- magnesium silver gallium selenide Mg₂AgGaSe₄ (I4̄2m), (100)-oriented surface, 8.9-Å-thick slab: HSE06 γ_surf 0.69 J/m^2
- niobium cobalt telluride NbCo₂Te₃ (P2₁/m): HSE06 electronic density of states near the Fermi level (within about 0.4 eV) 0.171 states/eV per atom, spin polarization around the Fermi energy -13.63 %, largest local magnetic moment (spin contribution) 1.944 μ_B